With r2SCAN, we obtain for a neutral vacant tantalum site in tetragonal InRu3Ta2 (#123) (24-atom supercell) a mean outward shift of the defect site's first shell of neighbours of 0.002 Å and a largest shift of a host atom of 0.097 Å.
With HSE06, we obtain for the (001) face of orthorhombic AgCeSi2 (#63) (slab thickness = 4.1 Å) a calculated band gap of 0.0 eV.
With HISS, we obtain for the (100) face of tetragonal Na3S4Ta (#121) (slab thickness = 12.3 Å) an electron affinity of 3.0 eV.
With MGGAC, we obtain for triclinic ordered MgSi0.75Ge0.25P0.5As1.5 (#1) a calculated band gap of 2.0 eV.
Calculations on the (110) face of cubic CoY2Zn (#225) (slab thickness = 12.0 Å) with LDA yield a density of states within about 0.2 eV of the Fermi level of 0.876 states/eV per atom.
Calculations on the (100) face of orthorhombic Ru5Ta2V (#55) (slab thickness = 10.7 Å) with HSE06 yield a work function of 4.0 eV.
With r²SCAN+rVV10, we obtain for orthorhombic AlIn2PdPt2Zr3 (#38) a density of states within about 0.4 eV of the Fermi level of 0.362 states/eV per atom.
Calculations on hexagonal CoHf3In2Zr3 (#189) with LDA (remark: doubtful: it includes the strain energy of another functional's geometry) yield an energy of mixing from Zr6CoIn2 and Hf6CoIn2 in the P-62m structure of 22.54 meV/atom.